CsCl-type MgLa (110), 16.8 Å film by PBE -> D(E) averaged from about 0.2 eV below to about 0.2 eV above EF 1.111 states/eV per atom
orthorhombic ordered W₀.₅Mo₀.₅Si₂ (No. 65) by PBEsol (remark: doubtful) -> D(E) averaged from about 0.2 eV below to about 0.2 eV above EF 0.085 states/eV per atom
orthorhombic ordered PdSi₀.₅Ge₀.₅ (010) (No. 26), 12.3 Å film by r2SCAN -> D(E) averaged from about 0.2 eV below to about 0.2 eV above EF 0.402 states/eV per atom
Ta (Im-3m), (111) surface, 12.5 Å film by PBE -> D(E) averaged from about 0.2 eV below to about 0.2 eV above EF 1.313 states/eV per atom
PdPtSi2 (Pmn21), (100) surface, 7.2 Å film by PBE -> D(E) averaged from about 0.2 eV below to about 0.2 eV above EF 0.406 states/eV per atom
cubic La₃Ga (No. 221) by LDA (VWN) -> D(E) averaged from about 0.2 eV below to about 0.2 eV above EF 1.363 states/eV per atom, average Fermi velocity 3.093 10⁵ m/s
cubic cadmium(II) oxide (001) (No. 225), 16.3 Å film by revPBE+D3(BJ) -> D(E) averaged from about 0.2 eV below to about 0.2 eV above EF 0.038 states/eV per atom
monoclinic WMo₆ (110) (No. 12), 8.7 Å film by PBE -> D(E) averaged from about 0.2 eV below to about 0.2 eV above EF 0.945 states/eV per atom
orthorhombic Ni₂GaAs (No. 31) by PBEsol -> D(E) averaged from about 0.2 eV below to about 0.2 eV above EF 0.396 states/eV per atom
MnP-type zirconium monotelluride (010), 7.5 Å film by PBEsol -> D(E) averaged from about 0.2 eV below to about 0.2 eV above EF 0.672 states/eV per atom
copper, (001)-oriented film, about 14 Å thick by PBEsol (remark: doubtful) -> D(E) averaged from about 0.2 eV below to about 0.2 eV above EF 0.316 states/eV per atom
CaCO (I4mm), (100) surface, 7.2 Å film by PBE+D3 -> D(E) averaged from about 0.2 eV below to about 0.2 eV above EF 0.401 states/eV per atom